{"formula": "V12IrSi3", "sg": "Pmmm", "xc": "DFT (r2SCAN)", "states at the Fermi level [per eV per atom]": 0.96}
{"formula": "Y5FeAg2", "sg": "Pbam", "xc": "DFT (r2SCAN)", "states at the Fermi level [per eV per atom]": 0.83}
{"formula": "In2FeSc6", "sg": "P-62m", "xc": "DFT (r2SCAN)", "states at the Fermi level [per eV per atom]": 0.60}
{"formula": "NiCu2SiS4", "sg": "Fmm2", "xc": "DFT (r2SCAN)", "states at the Fermi level [per eV per atom]": 0.19}
{"formula": "Nb2V3P2", "sg": "C2/m", "xc": "DFT (r2SCAN)", "states at the Fermi level [per eV per atom]": 0.77}
{"formula": "CuNi", "sg": "P-3m1", "xc": "DFT (r2SCAN)", "states at the Fermi level [per eV per atom]": 0.88}
{"formula": "InHf2B", "sg": "R-3m", "xc": "DFT (r2SCAN)", "states at the Fermi level [per eV per atom]": 0.43}
{"formula": "Y4GePS2", "sg": "P2/m", "xc": "DFT (r2SCAN)", "states at the Fermi level [per eV per atom]": 0.21}
{"formula": "Ta3ZnCa4N8", "sg": "R-3m", "xc": "DFT (r2SCAN)", "states at the Fermi level [per eV per atom]": 0.14}
{"formula": "As2Se", "sg": "P-3m1", "xc": "r2SCAN+rVV10", "states at the Fermi level [per eV per atom]": 0.067}
{"formula": "Ni2TiSn", "sg": "Fm-3m", "xc": "DFT (r2SCAN)", "states at the Fermi level [per eV per atom]": 0.58}
{"formula": "Co13Fe4La2", "sg": "R3m", "xc": "DFT (r2SCAN)", "states at the Fermi level [per eV per atom]": 0.79}
{"formula": "Ga8Ag3Ba3", "sg": "Immm", "xc": "DFT (r2SCAN)", "states at the Fermi level [per eV per atom]": 0.40}
{"formula": "Sn2Hg2Sr", "sg": "C2/m", "xc": "DFT (r2SCAN)", "states at the Fermi level [per eV per atom]": 0.20}
{"formula": "Ga2Zn2Ba", "sg": "P4/nmm", "xc": "DFT (r2SCAN)", "states at the Fermi level [per eV per atom]": 0.40}
{"formula": "Rh2Sr5", "sg": "C2/c", "xc": "DFT (r2SCAN)", "states at the Fermi level [per eV per atom]": 0.52}
{"formula": "GaIn2Ba", "sg": "Amm2", "xc": "DFT (r2SCAN)", "states at the Fermi level [per eV per atom]": 0.42}
{"formula": "Al4AuNi2Co", "sg": "R-3m", "xc": "DFT (r2SCAN)", "states at the Fermi level [per eV per atom]": 0.26}
{"formula": "Al3Zr4Hf2N3", "sg": "C2/c", "xc": "DFT (r2SCAN)", "states at the Fermi level [per eV per atom]": 0.35}
{"formula": "GaMgCa3", "sg": "Cmcm", "xc": "DFT (r2SCAN)", "states at the Fermi level [per eV per atom]": 0.62}
{"formula": "Ga5PtZr", "sg": "P4/mmm", "xc": "DFT (r2SCAN)", "states at the Fermi level [per eV per atom]": 0.37}
{"formula": "Fe6TaTi5", "sg": "Cmmm", "xc": "DFT (r2SCAN)", "states at the Fermi level [per eV per atom]": 0.50}
{"formula": "Ti2Mg", "sg": "I4/mmm", "xc": "DFT (r2SCAN)", "states at the Fermi level [per eV per atom]": 0.48}
{"formula": "AlAuTi4N2", "sg": "P-6m2", "xc": "DFT (r2SCAN)", "states at the Fermi level [per eV per atom]": 0.49}